First-principles data

formula	case	theory	remark	O-Ga bond length (min) [Å]	maximum O–Ga bond length [Å]	surface–adsorbate O–Si bond length [Å]
bare β-Ga2O3(010)	surface O atom (bonded to 2 Ga, and to Si of the adsorbate; level with the adsorbate-free surface's top heavy atom; one of 2 alike) beside reacted SiH2Cl2 (split into SiH2 (on O) and 2 × Cl (on Ga)), coverage 0.73 per nm²	r²SCAN+rVV10	the surface is metastable, as it has a lower form; other products may be lower	1.97	1.99	1.66